MoPt<sub>2</sub>Se<sub>5</sub>Te (space group Cm) was studied in r2SCAN+rVV10, where its mean distance from Se to its 3 nearest neighbours equals 2.544 Å.
Within r2SCAN+D3(BJ), Pt<sub>4</sub>S<sub>6</sub>TeSe (space group Cm) is found to have a mean distance from Se to its 3 nearest neighbours of 2.491 Å and a mean distance from Te to its 3 nearest neighbours of 2.621 Å.
Cd<sub>4</sub>Sn<sub>2</sub>SeS<sub>7</sub> (space group Pm) was studied in HSE06 hybrid DFT, where its mean distance from Se to its 3 nearest neighbours equals 2.609 Å and its mean distance from S to its 3 nearest neighbours equals 2.505 Å.
Within DFT (PBEsol), Ta2Se3 (space group P21/m) is found to have a mean distance from Se to its 3 nearest neighbours of 2.601 Å.
Within DFT (PBEsol), Sn<sub>3</sub>Ge<sub>3</sub>Se<sub>3</sub>STe<sub>2</sub> (space group Cm) is found to have a mean distance from Se to its 3 nearest neighbours of 2.811 Å and a mean distance from S to its 3 nearest neighbours of 2.675 Å.
Within r2SCAN+D3(BJ), Hf<sub>2</sub>PtS<sub>2</sub>Se<sub>4</sub> (space group Cm) is found to have a mean distance from Se to its 3 nearest neighbours of 2.619 Å.
Mg<sub>2</sub>Ge<sub>2</sub>Se<sub>3</sub>Te<sub>3</sub> (space group Cm) was studied in r2SCAN meta-GGA, where its mean distance from Se to its 3 nearest neighbours equals 2.658 Å.
HfTiSnSe6 (space group Cm) was studied in HSE06+D3, where its mean distance from Se to its 3 nearest neighbours equals 2.640 Å.
Sn<sub>2</sub>Ge<sub>8</sub>S<sub>2</sub>Te<sub>7</sub>Se (space group Pm) was studied in DFT (PBEsol), where its mean distance from Se to its 3 nearest neighbours equals 2.683 Å and its mean distance from Te to its 3 nearest neighbours equals 2.827 Å.
Within r2SCAN+rVV10, Ge6Se5S (space group Imm2) is found to have a mean distance from Se to its 3 nearest neighbours of 2.599 Å.
Ta4SeS11 (space group Pm) was studied in r2SCAN+D3(BJ), where its mean distance from Se to its 3 nearest neighbours equals 2.523 Å and its mean distance from S to its 3 nearest neighbours equals 2.508 Å.
Al<sub>6</sub>Te<sub>5</sub>Se<sub>3</sub> (space group Pm) was studied in rev-vdW-DF2, where its mean distance from Se to its 3 nearest neighbours equals 2.605 Å and its mean distance from Te to its 3 nearest neighbours equals 2.721 Å.
TaMo<sub>3</sub>Se<sub>6</sub>Te<sub>2</sub> (space group Cm) was studied in r2SCAN+D3(BJ), where its mean distance from Se to its 3 nearest neighbours equals 2.545 Å.
Within rev-vdW-DF2, Sb2SeTe2 (space group P2/m) is found to have a mean distance from Se to its 3 nearest neighbours of 2.840 Å.
Within r2SCAN+D3(BJ), TiPt<sub>3</sub>S<sub>3</sub>Te<sub>4</sub>Se (space group Cm) is found to have a mean distance from Se to its 3 nearest neighbours of 2.641 Å and a mean distance from Te to its 3 nearest neighbours of 2.696 Å.
Al<sub>3</sub>TeSe<sub>3</sub> (space group Pm) was studied in rev-vdW-DF2, where its mean distance from Se to its 3 nearest neighbours equals 2.557 Å and its mean distance from Te to its 3 nearest neighbours equals 2.724 Å.